PET-OMAD-S (machine-learned potential) run on orthorhombic Al3GaP2As2 [Amm2], ε_[100] = +0.8%, uniaxial finished: volume = 21.7 Å³ per atom
GGA-PBEsol run on tetragonal BaAgPO4 [I-4] finished: energy of formation = -2.14 eV per atom